Calculated properties

When a Ga atom (bonded to 4 O; to 6 O without the defect; 2.14 Å from the defect) at an O vacancy holding one H (charge +1; as H on metal; the missing O was bonded to 2 In, 1 Ga and 1 Zn; nearest metals In at 2.1 Å, Ga at 2.1 Å, In at 2.2 Å, Zn at 2.4 Å and Zn at 3.4 Å) in amorphous In-Ga-Zn oxide (In:Ga:Zn = 4:1:1) is calculated with r2SCAN meta-GGA (remark: such values missed their lab check; a learned potential made the glass), the NQCC C_Q for Ga-71 is -25.4 MHz and the η (EFG) is 0.45.

When a Ga atom (bonded to 4 O at 1.83 to 1.87 Å) in amorphous InGaZnO4 of low density (5.53 g/cm³) (defect-free, quenched sample 4) is calculated with r2SCAN meta-GGA (remark: such values missed their lab check; a learned potential made the glass), the NQCC C_Q for Ga-71 is -5.3 MHz and the η (EFG) is 0.71.

We ran LAK on r²SCAN geometries on a Ga atom (with a share of the trapped electrons; neighbours O at 1.89, 1.90 and 1.99 Å; nearest metal Ga at 2.45 Å; 3.46 Å from the defect) at interstitial H (charge -1; as a hydroxyl; nearest metals Ga at 2.4 Å, Zn at 2.7 Å, Ga at 2.9 Å, In at 3.1 Å and In at 3.2 Å) in amorphous indium gallium zinc oxide with an atomic ratio of In:Ga:Zn = 1:3:2 (remark: such values missed their lab check; a learned potential made the glass; metals trap two of the electrons, and in HSE06 such forms are almost never as stable as charge +1; includes a lasting rearrangement of the glass) and found that its NQCC C_Q for Ga-71 is 32.3 MHz and its η (EFG) is 0.87.

When a Ga atom (bonded to 3 O; to 4 O without the defect; 1.34 Å from the defect) at an O vacancy holding one H (charge -1; as H on metal; the missing O was bonded to 1 In, 2 Ga and 1 Zn; nearest metals Ga at 1.3 Å, In at 1.7 Å, Zn at 2.7 Å, Ga at 3.1 Å and Zn at 3.3 Å) in amorphous In-Ga-Zn oxide (In:Ga:Zn = 2:1:3) is calculated with HSE06 on r²SCAN geometries (remark: such values missed their lab check; a learned potential made the glass; metals trap two of the electrons, and in HSE06 such forms are almost never as stable as charge +1), the NQCC C_Q for Ga-71 is 17.8 MHz.

When a Ga atom (bonded to 5 O; 3.62 Å from the defect) at interstitial H (charge +1; as a hydroxyl; nearest metals Ga at 2.5 Å, Ga at 2.5 Å, Ga at 2.7 Å, Ga at 3.3 Å and Ga at 3.5 Å) in amorphous In-Ga oxide (In:Ga = 1:2) is calculated with LAK on r²SCAN geometries (remark: such values missed their lab check; a learned potential made the glass), the NQCC C_Q for Ga-71 is -16.4 MHz.

We ran HSE06 on r²SCAN geometries on a Ga atom (bonded to 4 O; 3.79 Å from the defect) at an O vacancy holding one H (charge +1; as H on metal; the missing O was bonded to 1 In and 2 Ga; nearest metals Ga at 1.8 Å, In at 2.2 Å, Ga at 2.3 Å, Ga at 3.4 Å and Ga at 3.7 Å) in non-crystalline In-Ga oxide of metal composition In:Ga = 1:5 (remark: such values missed their lab check; a learned potential made the glass) and found that its NQCC C_Q for Ga-71 is -22.7 MHz.

When a Ga atom (bonded to 4 O; 3.20 Å from the defect) at an O vacancy holding two H (charge 0; as two H on metals; the missing O was bonded to 3 Ga; nearest metals Ga at 1.8 Å, Ga at 1.8 Å, Ga at 2.5 Å, Ga at 3.1 Å and Ga at 3.5 Å) in amorphous Ga$_2$O$_3$ (a-Ga$_2$O$_3$) is calculated with LAK on r²SCAN geometries (remark: such values missed their lab check; a learned potential made the glass), the NQCC C_Q for Ga-71 is 24.5 MHz.

When a Ga atom (bonded to 4 O at 1.82 to 1.92 Å) in amorphous In-Ga-Zn oxide (In:Ga:Zn = 5:1:6) (defect-free, quenched sample 2) is calculated with r²SCAN with semicore states (remark: such values missed their lab check; a learned potential made the glass), the NQCC C_Q for Ga-71 is -17.8 MHz.

We ran LAK on r²SCAN geometries on a Ga atom (bonded to 5 O at 1.84 to 2.04 Å) in amorphous indium gallium zinc oxide with an atomic ratio of In:Ga:Zn = 1:4:1 (defect-free, quenched sample 1) (remark: such values missed their lab check; a learned potential made the glass) and found that its NQCC C_Q for Ga-71 is 24.3 MHz.

We ran r2SCAN meta-GGA on a Ga atom (bonded to 4 O at 1.81 to 1.88 Å) in amorphous indium gallium zinc oxide with an atomic ratio of In:Ga:Zn = 10:1:1 (defect-free, quenched sample 4) (remark: such values missed their lab check; a learned potential made the glass) and found that its NQCC C_Q for Ga-71 is 14.4 MHz and its η (EFG) is 0.88.

We ran LAK on r²SCAN geometries on a Ga atom (bonded to 4 O at 1.82 to 1.89 Å) in non-crystalline Ga-Zn oxide of metal composition Ga:Zn = 2:1 (defect-free, quenched sample 1) (remark: such values missed their lab check; a learned potential made the glass; the sign means little, as η is near 1) and found that its NQCC C_Q for Ga-71 is 15.4 MHz.

When a Ga atom (neighbours O at 1.81, 1.83 and 1.90 Å; H at 1.59 Å; nearest metal Ga at 3.07 Å; 1.59 Å from the defect) at interstitial H (charge -1; as H on metal; nearest metals Ga at 1.6 Å, In at 2.2 Å, Ga at 3.0 Å, Zn at 3.0 Å and Ga at 3.3 Å) in amorphous indium gallium zinc oxide with an atomic ratio of In:Ga:Zn = 2:3:1 is calculated with HSE06 on r²SCAN geometries (remark: such values missed their lab check; a learned potential made the glass; usually not the lowest form at this charge; includes a lasting rearrangement of the glass), the NQCC C_Q for Ga-71 is 12.6 MHz and the η (EFG) is 0.39.

When a Ga atom (bonded to 4 O; 3.19 Å from the defect) at interstitial H (charge -1; as H on metal; nearest metals Zn at 1.7 Å, Zn at 1.8 Å, In at 2.4 Å, In at 3.2 Å and Ga at 3.2 Å) in amorphous In-Ga-Zn oxide (In:Ga:Zn = 4:2:3) is calculated with HSE06 on r²SCAN geometries (remark: such values missed their lab check; a learned potential made the glass; usually not the lowest form at this charge; includes a lasting rearrangement of the glass), the NQCC C_Q for Ga-71 is -12.7 MHz.

We ran r2SCAN meta-GGA on a Ga atom (bonded to 4 O at 1.84 to 1.87 Å) in amorphous indium gallium zinc oxide with an atomic ratio of In:Ga:Zn = 5:1:3 (defect-free, quenched sample 4) (remark: such values missed their lab check; a learned potential made the glass) and found that its NQCC C_Q for Ga-71 is -10.7 MHz and its η (EFG) is 0.47.

When a Ga atom (bonded to 4 O; 3.90 Å from the defect) at an O vacancy holding one H (charge -1; as H on metal; the missing O was bonded to 3 In and 1 Ga; nearest metals Ga at 1.3 Å, In at 1.7 Å, In at 2.6 Å, In at 2.6 Å and In at 3.7 Å) in amorphous In-Ga oxide (In:Ga = 3:1) is calculated with r2SCAN meta-GGA (remark: such values missed their lab check; a learned potential made the glass; metals trap two of the electrons, and in HSE06 such forms are almost never as stable as charge +1), the NQCC C_Q for Ga-71 is -14.4 MHz and the η (EFG) is 0.70.

We ran LAK on r²SCAN geometries on a Ga atom (bonded to 5 O; to 4 O without the defect; 2.71 Å from the defect) at interstitial H (charge -1; as a hydroxyl; nearest metals Zn at 2.5 Å, Zn at 2.5 Å, Zn at 2.6 Å, Ga at 2.7 Å and In at 2.8 Å) in amorphous indium gallium zinc oxide with an atomic ratio of In:Ga:Zn = 1:1:2 (remark: such values missed their lab check; a learned potential made the glass; metals trap two of the electrons, and in HSE06 such forms are almost never as stable as charge +1; includes a lasting rearrangement of the glass) and found that its NQCC C_Q for Ga-71 is -10.8 MHz.

We ran HSE06 on r²SCAN geometries on a Ga atom (neighbours O at 1.82, 1.83, 1.85 and 1.96 Å; nearest metal Zn at 2.89 Å; 2.39 Å from the defect) at interstitial H (charge +1; as a hydroxyl; nearest metals Ga at 2.4 Å, Ga at 2.4 Å, In at 2.9 Å, In at 3.1 Å and Ga at 3.1 Å) in amorphous indium gallium zinc oxide with an atomic ratio of In:Ga:Zn = 2:2:1 (remark: such values missed their lab check; a learned potential made the glass) and found that its NQCC C_Q for Ga-71 is 27.3 MHz and its η (EFG) is 0.36.

When a Ga atom (bonded to 5 O; 3.25 Å from the defect) at interstitial H (charge -1; as H on metal; nearest metals Zn at 1.7 Å, Zn at 1.8 Å, Ga at 2.5 Å, Zn at 3.1 Å and Ga at 3.3 Å) in non-crystalline Ga-Zn oxide of metal composition Ga:Zn = 1:1 is calculated with r2SCAN meta-GGA (remark: such values missed their lab check; a learned potential made the glass; usually not the lowest form at this charge), the NQCC C_Q for Ga-71 is -13.0 MHz and the η (EFG) is 0.72.

We ran HSE06 on r²SCAN geometries on a Ga atom (bonded to 4 O; 3.10 Å from the defect) at interstitial H (charge -1; as H on metal; nearest metals In at 1.8 Å, In at 2.1 Å, Zn at 2.6 Å, Ga at 3.1 Å and In at 3.2 Å) in amorphous indium gallium zinc oxide with an atomic ratio of In:Ga:Zn = 3:1:2 (remark: such values missed their lab check; a learned potential made the glass; usually not the lowest form at this charge) and found that its NQCC C_Q for Ga-71 is 12.1 MHz.

We ran r2SCAN meta-GGA on a Ga atom (bonded to 4 O; 3.52 Å from the defect) at interstitial H (charge -1; as a hydroxyl; nearest metals Ga at 2.5 Å, Ga at 2.6 Å, Zn at 2.7 Å, Zn at 2.7 Å and Zn at 3.0 Å) in amorphous In-Ga-Zn oxide (In:Ga:Zn = 2:1:2) (remark: such values missed their lab check; a learned potential made the glass; it may ionize in a larger cell; metals trap two of the electrons, and in HSE06 such forms are almost never as stable as charge +1; includes a lasting rearrangement of the glass) and found that its NQCC C_Q for Ga-71 is -15.7 MHz and its η (EFG) is 0.55.

When a Ga atom (bonded to 4 O; 3.82 Å from the defect) at an O vacancy holding one H (charge -1; as H on metal; the missing O was bonded to 1 In and 2 Zn; nearest metals Zn at 1.8 Å, In at 2.1 Å, Zn at 2.8 Å, Zn at 2.8 Å and Zn at 3.0 Å) in amorphous indium gallium zinc oxide with an atomic ratio of In:Ga:Zn = 1:3:6 is calculated with r2SCAN meta-GGA (remark: such values missed their lab check; a learned potential made the glass; it may ionize in a larger cell; metals trap two of the electrons, and in HSE06 such forms are almost never as stable as charge +1), the NQCC C_Q for Ga-71 is 25.3 MHz and the η (EFG) is 0.60.

We ran r²SCAN with semicore states on a Ga atom (bonded to 5 O at 1.83 to 2.15 Å) in non-crystalline Ga-Zn oxide of metal composition Ga:Zn = 5:1 (defect-free, quenched sample 1) (remark: such values missed their lab check; a learned potential made the glass) and found that its NQCC C_Q for Ga-71 is -21.0 MHz.

We ran HSE06 on r²SCAN geometries on a Ga atom (bonded to 4 O; 2.74 Å from the defect) at an O vacancy holding one H (charge +1; as H on metal; the missing O was bonded to 1 In and 2 Ga; nearest metals In at 1.9 Å, Ga at 2.4 Å, Ga at 2.7 Å, Zn at 3.2 Å and Zn at 3.3 Å) in amorphous indium gallium zinc oxide with an atomic ratio of In:Ga:Zn = 2:1:1 (remark: such values missed their lab check; a learned potential made the glass; the sign means little, as η is near 1) and found that its NQCC C_Q for Ga-71 is 19.5 MHz.

We ran LAK on r²SCAN geometries on a Ga atom (bonded to 4 O at 1.83 to 1.87 Å) in amorphous In-Ga-Zn oxide (In:Ga:Zn = 1:1:4) (defect-free, quenched sample 2) (remark: such values missed their lab check; a learned potential made the glass) and found that its NQCC C_Q for Ga-71 is 14.7 MHz.